DFT results

With r2SCAN+rVV10 shifted to the HSE06 gap, we obtain for BaCuSbTe3 in P2_1/m, monoclinic a zero-frequency electronic refractive index of 3.48, a high-frequency dielectric constant of 12.1, an index of refraction at 589 nm of 4.57, a double refraction at long wavelengths of 0.263, a birefringence at 589 nm of 0.887 and a photon energy hν at the 1 per micron onset of direct absorption of 1.51 eV.